Computed values

| Formula | Symmetry | Case | Functional | Remark | Result | experiment |
|---|---|---|---|---|---|---|
| thortveitite-type In$_{2}$Ge$_{2}$O$_{7}$ | C2/m, No. 12 | - | HSE06 hybrid DFT | - | theoretical widest band gap in the vicinity of the Fermi level 3.888 eV; theoretical ε(lowest unoccupied) − ε(highest occupied) 3.888 eV | band gap = 4.43 eV |
| Zr$_{2}$O | Pnnm, No. 58 | - | HSE06 hybrid DFT | - | theoretical E$_{gap}$ 0.00 eV | - |
| Ca2LaZn3 | P4/mmm | (110) surface, 10.2 Å film | r2SCAN meta-GGA | - | DOS near E$_{F}$ (about ±0.2 eV) 0.860 states/eV per atom | - |
| Mn$_{2}$IrN(11$\bar{2}$0) slab | P$\bar{6}$m2, No. 187 | 4.0 Å thick film | r2SCAN meta-GGA | doubtful: the cells may be in different spin or electronic states, so their differences needn't come from the stated change | average nearest-neighbor distance ⟨d$_{NN}$⟩ 2.087 angstrom; separation of the film's two opposite outermost atomic planes 2.793 angstrom; min. internuclear distance 1.910 angstrom | - |